Computed values

ScZrZn2 [Fm-3m], (110) surface, 9.3 Å film by r2SCAN meta-GGA -> density of states N(E) averaged over approximately EF ± 0.2 eV 0.865 states/eV per atom
TaNbC2 [R3m], (11-20) surface, 9.3 Å film by r2SCAN meta-GGA -> density of states N(E) averaged over approximately EF ± 0.2 eV 0.302 states/eV per atom
AlMo6Ti2 [C2/m] by DFT (PBEsol) -> density of states N(E) averaged over approximately EF ± 0.2 eV 0.817 states/eV per atom
ordered W0.75Mo0.25C [Imm2], (1 0 0) slab, film 4.3 angstroms in thickness by HSE06 hybrid DFT -> density of states N(E) averaged over approximately EF ± 0.2 eV 0.496 states/eV per atom
HfNi2As2 [P-3m1], (11-20) surface, 5.9 Å film by r2SCAN meta-GGA -> density of states N(E) averaged over approximately EF ± 0.2 eV 0.604 states/eV per atom
BaIn3Pt [P4/nmm], (1 0 0) slab, film 7.2 angstroms in thickness by HSE12s -> density of states N(E) averaged over approximately EF ± 0.2 eV 0.592 states/eV per atom
ordered Ge2.5Si1.5C [Imm2], (0 1 0) slab, film 3.6 angstroms in thickness by HSE06 hybrid DFT (remark: doubtful) -> density of states N(E) averaged over approximately EF ± 0.2 eV 0.212 states/eV per atom
YAlSi, (110) film, about 7 Å thick (on the ordered crystal's own axes), with Ga for the outermost Al by DFT (PBEsol) -> density of states N(E) averaged over approximately EF ± 0.2 eV 0.427 states/eV per atom
Fe3Mn [P4/mmm] by WC -> density of states N(E) averaged over approximately EF ± 0.2 eV 1.016 states/eV per atom, mean Fermi speed 2.526 10⁵ m/s, spin polarisation near the Fermi level 41.52 %, largest atomic spin magnetic moment 2.267 Bohr magnetons
alpha-NbPt3, (1 0 0) slab, film 4.6 angstroms in thickness by HSE06 hybrid DFT -> density of states N(E) averaged over approximately EF ± 0.2 eV 0.620 states/eV per atom
D022 Ni3W, (1 0 0) slab, film 3.5 angstroms in thickness by HSE06 hybrid DFT -> density of states N(E) averaged over approximately EF ± 0.2 eV 0.509 states/eV per atom
GaNbZr [I4/mmm] by DFT-LDA -> density of states N(E) averaged over approximately EF ± 0.2 eV 0.847 states/eV per atom
ZrNb4Mn5 [P4/mmm], (110) surface, 4.3 Å film by r2SCAN meta-GGA (remark: doubtful) -> density of states N(E) averaged over approximately EF ± 0.2 eV 0.874 states/eV per atom
BiPdTe [P2_13], (0 0 1) slab, film 10.0 angstroms in thickness by vdW-DF3-opt1 -> density of states N(E) averaged over approximately EF ± 0.2 eV 0.454 states/eV per atom
MgNbPt2 [P4/mmm], (110) surface, 10.1 Å film by DFT (PBEsol) -> density of states N(E) averaged over approximately EF ± 0.2 eV 0.606 states/eV per atom
Fe2Pt, (001)-oriented film, around 11 Å in thickness by DFT-LDA -> density of states N(E) averaged over approximately EF ± 0.2 eV 1.123 states/eV per atom, spin polarisation near the Fermi level -41.77 %, largest atomic spin magnetic moment 2.959 Bohr magnetons
Ir5Ti6W [Cmmm], (0 1 0) slab, film 19.3 angstroms in thickness by DFT (PBEsol) -> density of states N(E) averaged over approximately EF ± 0.2 eV 0.660 states/eV per atom
BaGa3Mg [I-4m2] by OFR2 -> density of states N(E) averaged over approximately EF ± 0.2 eV 0.351 states/eV per atom
Ir2RhTe6 [C2/m] by WC -> density of states N(E) averaged over approximately EF ± 0.2 eV 0.263 states/eV per atom
KMnTe2 [I-4m2], (1 0 0) slab, film 6.4 angstroms in thickness by TM (remark: doubtful) -> density of states N(E) averaged over approximately EF ± 0.2 eV 0.366 states/eV per atom, spin polarisation near the Fermi level -55.86 %, largest atomic spin magnetic moment 4.197 Bohr magnetons
AgAl7 [R-3m], (11-20) slab, film 7.2 angstroms in thickness by DFT (PBEsol) -> density of states N(E) averaged over approximately EF ± 0.2 eV 0.391 states/eV per atom
AgZnZr4 [P4/mmm], (1 1 0) slab, film 9.2 angstroms in thickness by DFT (PBEsol) -> density of states N(E) averaged over approximately EF ± 0.2 eV 1.224 states/eV per atom
Ru2V3W, (010)-oriented film, film thickness ~13 Å, {110}-oriented with respect to the parent cubic axes, Mn in place of the outermost Ru by HSEsol -> density of states N(E) averaged over approximately EF ± 0.2 eV 0.531 states/eV per atom
BBi2Sc4 [I4/mmm] by r2SCAN meta-GGA -> density of states N(E) averaged over approximately EF ± 0.2 eV 0.675 states/eV per atom
Pt5Rh6Ta [Cmmm], (0 1 0) slab, film 17.4 angstroms in thickness by mBEEF -> density of states N(E) averaged over approximately EF ± 0.2 eV 1.147 states/eV per atom
CoFePt2 [Cm] by DFT (PBEsol) -> density of states N(E) averaged over approximately EF ± 0.2 eV 0.899 states/eV per atom, mean Fermi speed 3.226 10⁵ m/s, spin polarisation near the Fermi level -55.60 %, shear modulus (VRH average) 83.55 GPa, Young's modulus (Voigt–Reuss–Hill average) 224.7 GPa, largest atomic spin magnetic moment 2.914 Bohr magnetons
MgPt2Si2 [C2/m], (0 1 0) slab, film 6.8 angstroms in thickness by r2SCAN meta-GGA -> density of states N(E) averaged over approximately EF ± 0.2 eV 0.430 states/eV per atom
AlLaMgNi [Cmc2_1], (1 1 0) slab, film 7.9 angstroms in thickness by HISS+SOC -> density of states N(E) averaged over approximately EF ± 0.2 eV 0.501 states/eV per atom
BaGaIn2 [Amm2], (0 1 0) slab, film 10.1 angstroms in thickness by DFT (PBEsol) (remark: doubtful) -> density of states N(E) averaged over approximately EF ± 0.2 eV 0.486 states/eV per atom
Co2CuNi3 [P-3m1], (0001) slab, film 18.2 angstroms in thickness by DFT (PBEsol) -> density of states N(E) averaged over approximately EF ± 0.2 eV 1.219 states/eV per atom, spin polarisation near the Fermi level -68.91 %, largest atomic spin magnetic moment 1.713 Bohr magnetons
Au2Ca2Cu [Immm], (1 0 0) slab, film 4.2 angstroms in thickness by AM05 (remark: doubtful) -> density of states N(E) averaged over approximately EF ± 0.2 eV 0.430 states/eV per atom
GeNi3Rh4 [I4/mmm], (1 0 0) slab, film 7.6 angstroms in thickness by DFT (PBEsol) -> density of states N(E) averaged over approximately EF ± 0.2 eV 1.595 states/eV per atom, spin polarisation near the Fermi level -17.08 %, largest atomic spin magnetic moment 0.504 Bohr magnetons